First-principles data

At the r2SCAN level, ZnAg₁₄Ge (space group Amm2) shows an electronic density of states at the Fermi level N(E_F) of 0.30 per eV per atom.